First-principles data

With r2SCAN, we obtain for intermetallic La<sub>27</sub>RhPt<sub>17</sub> (P1) a magnetization M of 0.00 μB/atom.
With r2SCAN, we obtain for a (100)-oriented surface of scandium hafnium germanide Sc<sub>5</sub>Hf<sub>5</sub>Ge<sub>6</sub> (Amm2) (remark: on the Sc side of (100), C next to Sc, H to Hf and Sc) a CH<sub>4</sub> dissociated-state energy with the fragments next to each other (r2SCAN meta-GGA) of -1.10 eV.
Calculations on InCrO3 (Pnma) with HSE06 yield a theoretical smallest direct gap of 3.32 eV and a theoretical band gap with SOC of 3.08 eV.
Calculations on the nickel zinc silicide Ni<sub>14</sub>ZnSi (I4/mmm) with r2SCAN yield a heat of formation of -0.12 eV atom⁻¹.
With r2SCAN+rVV10, we obtain for scandium digermanide (Cmcm) a magnetization M of 0.00 μB/atom.
Calculations on a (112)-oriented surface of intermetallic MnCo<sub>5</sub>Ga<sub>2</sub> (P4/mmm) with r2SCAN yield a specific surface energy of 2.08 J/m^2.
Calculations on holmium tritelluride (Cmcm) with r2SCAN+D4 yield a ρ<sub>calc</sub> of 7.62 g/cm³, an E<sub>hull</sub> (compound itself excluded from the hull) of -8 meV atom⁻¹ and a Fermi-level density of states of 0.20 per eV per atom.
With the study of a magnetic slab (r2SCAN), we obtain for Heusler SnMnCo<sub>2</sub> an increase in the most magnetic element's local moment at the surface of 0.22 μ_B.
With r2SCAN+rVV10, we obtain for SrPtIn2 (Cmcm) an elongation of the Wulff polyhedron of 1.01, a flatness of the Wulff construction of 1.11, a surface area fraction of the dominant form on the equilibrium crystal shape of 30 %, a surface energy weighted by Wulff facet area fractions of 0.985 J/m^2, a formation energy at a particle size of 5 nm of -0.605 eV atom⁻¹ and a sphericity of the equilibrium crystal shape of 0.95.
With r2SCAN, we obtain for the zinc scandium aluminum oxide ZnScAlO<sub>4</sub> (Cmcm) a bulk modulus of 179 GPa.
With HSEsol, we obtain for Zn<sub>7</sub>TaGe<sub>8</sub>As<sub>12</sub>P<sub>4</sub> (P1) a heat of formation of -0.15 eV atom⁻¹.
Calculations on stannite HgCu<sub>2</sub>SiTe<sub>4</sub> (I-42m) with r2SCAN yield a heat of formation of -0.15 eV atom⁻¹.
Calculations on BaZn2P2 (Pnma) with r2SCAN yield a bulk modulus of 67 GPa.
With r2SCAN+rVV10, we obtain for ordered Hf<sub>0.25</sub>Ti<sub>0.75</sub> (P6<sub>3</sub>/mmc) a theoretical VBM–CBM gap of 0.00 eV.
With r2SCAN+rVV10, we obtain for a (116)-oriented surface of intermetallic ZrTi<sub>2</sub>Ga<sub>5</sub> (I4/mmm) a specific surface energy of 1.74 J/m^2.
With HSE06, as a correction to r2SCAN, we obtain for a (100)-oriented surface of Sc<sub>2</sub>GeO<sub>5</sub> (C2/c) (remark: about 0.8 eV more on a face of like energy) a depth of the HSE06 conduction band minimum below the vacuum level of 1.45 eV and a HSE06-calculated ionization energy (IE) of 7.66 eV.
With r2SCAN, we obtain for a (001)-oriented surface of CrGa<sub>15</sub>Si<sub>16</sub>O<sub>48</sub> (Cm) a specific surface energy of 1.11 J/m^2.
Calculations on Be31NiO32 (Fmm2) with r2SCAN yield a ρ<sub>calc</sub> of 3.04 g/cm³, an E<sub>hull</sub> (compound itself excluded from the hull) of 42 meV atom⁻¹ and an E<sub>coh</sub> of 6.21 eV atom⁻¹.
Calculations on the lead titanium oxide Pb<sub>4</sub>TiO<sub>6</sub> (Cc) with HSE06 yield a theoretical smallest direct gap of 3.37 eV.
With r2SCAN, we obtain for a (310)-oriented surface of intermetallic AcIr<sub>2</sub>Zn<sub>4</sub> (P4<sub>2</sub>/mnm) a specific surface energy of 1.27 J/m^2.
With G₀W₀@r2SCAN, before the exciton, we obtain for ordered Mg<sub>0.8</sub>Zn<sub>0.2</sub>O (I4/m) a theoretical QP gap E<sub>g</sub> (G₀W₀, no e–h interaction) of 6.30 eV.
Calculations on a (101)-oriented surface of intermetallic Ni<sub>4</sub>Cu<sub>4</sub>Zn (I4/mmm) with r2SCAN yield an electron work function of 4.61 eV.
Calculations on dolomite-type SrMgC<sub>2</sub>O<sub>6</sub> with r2SCAN+rVV10 yield a ρ<sub>calc</sub> of 3.41 g/cm³, an E<sub>hull</sub> (compound itself excluded from the hull) of 14 meV atom⁻¹ and an E<sub>coh</sub> of 6.00 eV atom⁻¹.
Calculations on a (221)-oriented surface of thorium tetraboride (P4/mbm) with r2SCAN yield a specific surface energy of 1.88 J/m^2.
With QSGW, we obtain for orthorhombic BeSiN2 (Pna21) an E<sub>g</sub>^dir (QSGW) of 8.48 eV.
With r2SCAN, we obtain for the titanium tungsten silicide Ti<sub>2</sub>WSi<sub>2</sub> (P4/mbm) a ρ<sub>calc</sub> of 7.60 g/cm³, an E<sub>hull</sub> (compound itself excluded from the hull) of -38 meV atom⁻¹, an E<sub>coh</sub> of 6.03 eV atom⁻¹ and a Fermi-level density of states of 0.31 per eV per atom.
Calculations on a (001)-oriented surface of LaAsSe<sub>4</sub> (P-1) with r2SCAN+rVV10 yield a CBM depth below vacuum (semi-local functional) of 5.38 eV and an ionisation energy I at the semilocal level of 5.97 eV.
Calculations on the cobalt gallium germanide Co<sub>2</sub>GaGe<sub>2</sub> (P-3m1) with revTPSS yield a ρ<sub>calc</sub> of 8.32 g/cm³ and a Fermi-level density of states of 0.30 per eV per atom.
With r2SCAN, we obtain for the scandium gallium molybdenum oxide Sc<sub>11</sub>Ga<sub>20</sub>MoO<sub>48</sub> (P1) a heat of formation of -2.62 eV atom⁻¹.
Calculations on Ni4Zn3Si (Im-3m) with r2SCAN yield a theoretical VBM–CBM gap of 0.00 eV.
Calculations on a (010)-oriented surface of cadmium zinc telluride Cd<sub>2</sub>ZnTe<sub>3</sub> (Cc) with r2SCAN (remark: on (010), next to Te and Zn) yield a DFT-r2SCAN reaction barrier for H<sub>2</sub> dissociation starting from the free molecule and clean surface of 1.233 eV, a H<sub>2</sub> dissociated-state energy with the fragments next to each other (r2SCAN meta-GGA) of 1.12 eV and a H<sub>2</sub> dissociation TS energy (r2SCAN) of 1.23 eV.
Calculations on the platinum arsenide Pt<sub>6</sub>As (P4/mmm) with r2SCAN yield a ρ<sub>calc</sub> of 18.48 g/cm³, an E<sub>hull</sub> (compound itself excluded from the hull) of 49 meV atom⁻¹, an E<sub>coh</sub> of 5.34 eV atom⁻¹ and a Fermi-level density of states of 0.63 per eV per atom.